Calculated properties

compound & system & method & remark & result \\
\hline
CHNC* dissociation into CH* + CN* on ScSi(010) with a mixed Sc/Si termination (c < a < b) & - & rev-vdW-DF2 & not checked against measurements & Δ$_{r}$E for separately adsorbed species -1.04 eV \\
clean AlN(10$\bar{1}$0) surface & reaction GaCl3(g) → GaCl2* + Cl* (dissociative adsorption; GaCl2 goes to the N atom and Cl to the Al atom) at two top atoms that face each other across a trough (bare Al and bare N), 1.23 nm² surface cell & r²SCAN+rVV10 & not checked against measurements; other bonds change too & E(product) − E(separated reactants) -3.78 eV \\
adsorbed CH$_{2}$NH$_{2}$ → adsorbed CH$_{2}$NH + adsorbed H on θ-CuAl$_{2}$(101) with Al/Cu termination & - & rev-vdW-DF2 & not checked against measurements & Δ$_{r}$E for separately adsorbed species -0.06 eV \\
the reaction PF2O* → PF2* + O* on Rh(100) & - & rev-vdW-DF2 & not checked against measurements & Δ$_{r}$E for separately adsorbed species 0.34 eV \\
CHCNH* → CHCN* + H* step on a η2-CuAl(001) slab with Al/Cu termination, Miller indices referred to axes b < c < a & - & RPBE//rev-vdW-DF2 & not checked against measurements & Δ$_{r}$E for separately adsorbed species -0.33 eV \\
NH$_{2}$/NH-terminated β-Si$_{3}$N$_{4}$(0001) (6.0 and 6.0 nm⁻², respectively) & reaction N-SiH2(NHtBu)* + H → N-SiH2* + tBuNH2 (ligand's removal by a hydrogen atom; following N-H* + SiH2(NHtBu)2 → N-SiH2(NHtBu)* + tBuNH2; the grafted Si is bonded to one NH of the surface), 1.50 nm² supercell & HSE06-D3(BJ)//r²SCAN+rVV10 & not checked against measurements & net energy change from isolated reactants to isolated products -0.07 eV \\
(111)-oriented germanium in which every top surface atom carries one H atom & etch step (*Ge)GeI3 + H(g) → *Ge• + GeHI3(g) (H• breaking the last Ge-Ge back bond), 1.25 nm² surface cell & RPBE//r²SCAN+rVV10 & not checked against measurements; other bonds change too & net energy change from isolated reactants to isolated products -1.54 eV; reaction energy from separated reactants to adsorbed products -1.24 eV; desorption energy of the gas-phase product -0.30 eV \\
N(CH$_{3}$)$_{2}$ ligand loss from adsorbed Al(N(CH$_{3}$)$_{2}$)3, Al(N(CH$_{3}$)$_{2}$)3* → Al(N(CH$_{3}$)$_{2}$)2* + N(CH$_{3}$)$_{2}$*, on the Al-terminated NiAl(100) surface & - & optB88-vdW//rev-vdW-DF2 & this method puts whole depositions too far uphill & Δ$_{r}$E for separately adsorbed species -0.26 eV \\
wurtzite-structured ZnO(10$\bar{1}$0) with no adsorbates & reaction Sn(NMe2)4 → Sn(NMe2)3* + NMe2* (dissociative adsorption), 1.34 nm² surface cell & r²SCAN+rVV10 & not checked against measurements; charge probably enters the slab's conduction band, so it's sensitive to the k-mesh and method & E(product) − E(separated reactants) -3.13 eV \\
NH* + O* → OH* + N* on Ir(100) & - & r²SCAN+rVV10//rev-vdW-DF2 & not checked against measurements & Δ$_{r}$E for separately adsorbed species 0.25 eV \\
reaction Zr(cyclo[C(CH2)CHCHCHCH])(MeCp)* → Zr(MeCp)* + cyclo[C(CH2)CHCHCHCH]* on Al-terminated D023-ZrAl3(110) & - & RPBE//rev-vdW-DF2 & this method puts whole depositions too far uphill & Δ$_{r}$E for separately adsorbed species -0.95 eV \\
diamond(111):H, one H on each outermost C & etch step (*C)3CH + I(g) → (*C)3C• + HI(g) (I• taking H), 0.88 nm² surface cell & HSE06-D3(BJ)//r²SCAN+rVV10 with a ωB97M-V cluster correction & not checked against measurements; without the halogen atom's spin-orbit coupling & energy of reaction between the separated reactants and the separated products 1.28 eV \\
dissociation of adsorbed Hf(N(CH$_{3}$)$_{2}$)3(Cp) into adsorbed Hf(N(CH$_{3}$)$_{2}$)3 and adsorbed Cp on Hf/N-terminated HfN(100) & - & optB88-vdW//rev-vdW-DF2 & this method puts whole depositions too far uphill & Δ$_{r}$E for separately adsorbed species -0.97 eV \\
hydroxylated monoclinic HfO2(001), with 7.6 bridging OH per nm² & reaction O-H* + O-AlMe(OiPr)* → (O)2Al(OiPr)* + CH4 (later ligand exchange; following O-H* + AlMe2(OiPr) → O-AlMe(OiPr)* + CH4; the grafted Al is bonded to two O and one OH of the surface), 1.06 nm² cell & HSE06-D3(BJ)//r²SCAN+rVV10 & not checked against measurements & reaction energy to the separated products 0.15 eV; ΔE$_{r}$ to the adsorbed state, before desorption -0.15 eV; desorption energy of the gas-phase product 0.30 eV \\
the reaction W(C6H6)* + O* → W(cyclo[CCHCHCHCHCH])* + OH* on W(110) & - & r²SCAN+rVV10//rev-vdW-DF2 & this method puts whole depositions too far uphill; an adsorbate's ring lies on the surface, and has nearly left its metal & Δ$_{r}$E for separately adsorbed species 0.74 eV \\
*CH$_{3}$OH → *CH$_{2}$OH + *H on Ru(10$\bar{1}$5) predosed with oxygen to 8.9 atoms nm⁻² & surface cell area 1.35 nm² & optB88-vdW//rev-vdW-DF2 & not checked against measurements; the search may have missed a lower arrangement of the layer & Δ$_{r}$E for separately adsorbed species 0.63 eV \\
Me-amd* + BH* formation from BHN(C(CH$_{3}$)(NCH$_{3}$))(CH$_{3}$)* on a (0001)-oriented Co surface & Me-amd: N,N'-dimethylacetamidinate & optB88-vdW//rev-vdW-DF2 & not checked against measurements & Δ$_{r}$E for separately adsorbed species 0.50 eV \\
Si$_{0.5}$Ge$_{0.5}$(100)-2×1 with one H saturating the dangling bond of each dimer atom & etch step (*Ge)(*GeH)(*Si)SiH → the surface without it + SiH2(g) (SiH2 leaving, with its neighbour's H), at the Si that starts bonded to H at 1.49, Si at 2.36, Ge at 2.40 and Ge at 2.45 Å, whose 2.40 Å bond breaks, whose 2.36 Å bond breaks, whose 2.45 Å bond breaks, 1.22 nm² cell & rev-vdW-DF2//r²SCAN+rVV10 & not checked against measurements; one random arrangement of the alloy & reaction energy (to the separated products, at the best site found) 5.11 eV \\
HfAl$_{2}$O$_{5}$ glass & reaction Hf-O + NH3 → Hf-NH2 + H-O of one molecule with one Hf-O bond, one 3.89 Å bond, chosen for its low-lying saddle point, between the attacked Hf (bonded to 6 O) and the leaving O (bonded to 1 Al and 2 Hf, at 64°, 67° and 134° to the bond) & rev-vdW-DF2 on r²SCAN+rVV10 geometries & the same calculation in r2SCAN+rVV10 missed its lab check on reaction energies; a learned potential made the glass; other bonds change too; the search is unsure in glasses with a metal; the attacked bond doesn't fully break; counted from a lower form of the glass & reaction energy relative to the gas-phase molecule and the pristine glass (negative = exothermic) -0.26 eV \\
dissociation of adsorbed CHNH$_{2}$ into adsorbed CNH$_{2}$ and H on Pt(111) & - & RPBE//rev-vdW-DF2 & not checked against measurements & Δ$_{r}$E for separately adsorbed species -0.50 eV \\
clean Ge(001)-(2×1) surface & reaction Pb (adatom) + Ge (top layer) → Pb (top layer) + Ge (adatom) (an adatom's exchange into the top layer), 2.56 nm² surface cell & HSE06-D3(BJ)//r²SCAN+rVV10 & not checked against measurements & Δ$_{r}$E 0.23 eV \\
Si(110), with one H on each top Si atom & etch step (*Si)SiCl3 → *SiCl + SiCl2(g) (SiCl2 leaving; once the site has reacted with 2 HCl), 1.25 nm² cell & HSE06-D3(BJ)//r²SCAN+rVV10 & not checked against measurements; may include the relief of strain in an etched pit; other bonds change too & ΔE$_{r}$ with products still adsorbed -0.58 eV \\
CCHCHCHC* → CHCHCHC* + C* on a mixed Mo/Si-terminated (110) surface of tetragonal-phase MoSi$_{2}$ & - & optB88-vdW//rev-vdW-DF2 & not checked against measurements & Δ$_{r}$E for separately adsorbed species 0.07 eV \\
H atom transfer from adsorbed CH$_{3}$CH$_{2}$CH$_{3}$ to the Si-terminated Mo$_{5}$Si$_{3}$(110) surface, leaving CH$_{3}$CH$_{2}$CH$_{2}$* & - & RPBE//rev-vdW-DF2 & not checked against measurements & Δ$_{r}$E for separately adsorbed species 0.13 eV \\
reaction Co(tmeda)Cl* → CoCl* + tmeda* on Co/Si-terminated CoSi2(110) & tmeda: tetramethylethylenediamine & optB88-vdW//rev-vdW-DF2 & this method puts whole depositions too far uphill & Δ$_{r}$E for separately adsorbed species -0.50 eV \\
N$_{2}$O(ads) → N$_{2}$(ads) + O(ads) on Mo(110) at a N(CH$_{3}$)$_{2}$ precoverage of 4.5 nm⁻² & surface cell area 1.12 nm² & r²SCAN+rVV10//rev-vdW-DF2 & not checked against measurements; an adsorbed state may be short-lived; it may split as it lands & Δ$_{r}$E for separately adsorbed species -3.67 eV \\
bare GaP(110) & etch step (*P)2(*PH)GaF → the surface without it + GaF(g) (GaF leaving; once the site has reacted with 1 HF), 1.25 nm² cell & HSE06-D3(BJ)//r²SCAN+rVV10 & not checked against measurements; it's only for a move to another site & ΔE$_{rxn}$ before desorption of the products 2.03 eV \\
the reaction CH3C(C)C(C)CH3* → 2 CH3CC* on Ru/Si-terminated CsCl-type RuSi(110) precovered with 14.4 Si per nm² & 0.97 nm² cell & optB88-vdW//rev-vdW-DF2 & not checked against measurements; the surface itself rearranges; the layer rearranges into a higher form than its reference, and a lower one may exist & Δ$_{r}$E for separately adsorbed species 1.38 eV \\
Ni(111) at zero adsorbate coverage & etch step HBr(g) → Br (on 3 Ni) + H (on 3 Ni) (HBr breaking its H-Br bond), 0.83 nm² surface cell & rev-vdW-DF2//r²SCAN+rVV10 & not checked against measurements & energy of the product relative to the separated reactants -2.10 eV \\
the reaction SiH2I2* → SiH2I* + I* on Si-terminated TaSi2(10-12) precovered with 7.9 CH3 per nm² & 1.53 nm² cell & optB88-vdW//rev-vdW-DF2 & not checked against measurements; the surface itself rearranges; an adsorbed state may be short-lived; it may split as it lands; the layer rearranges into a higher form than its reference, and a lower one may exist; the layer has a lower arrangement that the search missed & Δ$_{r}$E for separately adsorbed species -0.32 eV \\
the reaction Si3H8* + I* → SiH3SiH2SiH2* + HI* on Si-terminated Mo3Si(110) precovered with 5.9 I per nm² & 1.35 nm² cell & r²SCAN+rVV10//rev-vdW-DF2 & not checked against measurements; it may split as it lands & Δ$_{r}$E for separately adsorbed species 0.44 eV \\
GeS$_{2}$ glass & reaction Ge-S + H2S → Ge-SH + H-S of one molecule with one Ge-S bond, search over bonds of this kind, lowest result & r²SCAN+rVV10 & this method missed its lab check on reaction energies; a learned potential made the glass; the attacked bond doesn't fully break & reaction energy relative to the gas-phase molecule and the pristine glass (negative = exothermic) -0.93 eV \\